Formula, Space group, Functional, Average sound velocity v_m [km/s], max. P-wave velocity V_P over all directions [km/s], Slowest speed of sound in any crystal direction [km/s], Polycrystalline acoustic impedance [MRayl], Cahill's glass limit of the phonon thermal conductivity at 300 K [W/mK]
Mg2AsN3, Cmc21, r2SCAN, 4.99, 8.34, 3.99, 30.6, 1.37
Y4Zr3O12, P-1, r2SCAN, 4.31, 7.61, 3.22, 38.8, 1.20
WTe3O12, R-3, r2SCAN+rVV10, 4.33, 8.03, 3.16, 42.4, 1.30
Ag2O3, Fdd2, r2SCAN, 2.57, 5.37, 1.76, 32.0, 0.87